(101)-oriented Nb₄TiGe₃ surface (#140), 4.5 Å thick layer by r2SCAN => work function 4.08 eV
Pt₂IrS₆ (#12), freestanding sheet, 2 ML by r2SCAN+D3(BJ) => mean distance to the nearest neighbour 2.368 Å, height between the outermost atoms 7.802 Å, mean spacing of the layers 5.302 Å
CrTi₂Zr₂N₅ (#107), neutral V_Zr (site 2 of 2), 50-atom supercell by r2SCAN (remark: not the ground state) => mean outward shift of the defect site's first shell of neighbours 0.077 Å, largest shift of a host atom 0.146 Å
Sr2IrO3 (Immm), (100) surface, 5.5 Å film by HSE06 (remark: doubtful) => work function 3.31 eV
Ca₂SrBaSb₂O (#107) by PBEsol => elastic constant C13 23.45 GPa, elastic constant C33 68.47 GPa, elastic constant C44 22.93 GPa, Poisson's ratio (Hill average) 0.231, longitudinal speed of sound in a polycrystal 4.206 km/s, transverse speed of sound in a polycrystal 2.488 km/s
AlScN₂, (001) surface slab, approximately 8 Å thick, {100} in cubic notation, with gallium replacing the outermost scandium by HSE06 => theoretical smallest direct gap 2.599 eV
(112̄0)-oriented ScKSe₂ surface (#164), 13.7 Å thick layer by HSE06 => mean distance to the nearest neighbour 2.785 Å, distance between the film's outermost nuclei 12.76 Å, shortest distance between two atoms 2.550 Å
Cu₃Ti₅ (#229) by r2SCAN => formation energy 0.03 eV/atom
Co₄FeNb (#216), neutral V_Nb, 24-atom supercell by r2SCAN => mean outward shift of the defect site's first shell of neighbours -0.053 Å, largest shift of a host atom 0.091 Å
ZnTe (#2) by GW (G₀W₀@r2SCAN) => theoretical band gap 2.28 eV; vs experiment: ZnTe (F-43m): band gap 2.26 eV (298 K)
SnLa₂I₂ (#164), freestanding sheet, 1L by LDA => ionization energy 4.75 eV
TiTaSe4 (C2/m) by LDA => density of states within about 0.4 eV of the Fermi level 0.421 states/eV per atom